Computed values

ωB97X-D3(BJ) run on gaseous OsCl⁺, quintet, cation of: osmium monochloride finished: interatomic distance d(Os-Cl) = 2.128 Å